ZrO2 (polar orthorhombic, No. 29) doped with Y on 6.25% of cation sites and Cl on 3.12% of anion sites (no applied stress, one SQS realization with cell contents Zr30Y2O62Cl2) was studied in DFT (LDA) (remark: not checked against measurements), where its lattice constant a equals 5.254 Å, its lattice constant b equals 5.065 Å and its lattice constant c equals 5.066 Å.
zinc-blende-type AlN alloyed with Zn and W at cation fractions of 12.5% and 4.17%, respectively (no applied stress, one SQS realization with cell contents Al40Zn6W2N48) was studied in DFT-r2SCAN (remark: not checked against measurements), where its lattice constant a equals 4.418 Å.
layered hexagonal (held flat) ZnO with In on 12.5% of the cation sites and compensating vacancies on 6.25% of the cation sites (stress-free, one quasi-random Zn39In6O48 cell) was studied in DFT-PBEsol (remark: not checked against measurements), where its lattice constant a equals 3.443 Å and its lattice constant c equals 4.545 Å.
Within r2SCAN+rVV10, Zn/Sb co-substituted rutile TiO2 (4 Zn and 8 Sb per 12 f.u., each replacing one Ti) (most stable configuration found, fully relaxed, P42/mnm symmetry, ideal rutile axes, a ≤ b) (remark: not checked against measurements) is found to have a lattice constant a of 4.672 Å, a lattice constant b of 4.672 Å, a lattice constant c of 3.100 Å and a volume per formula unit of 33.83 Å³.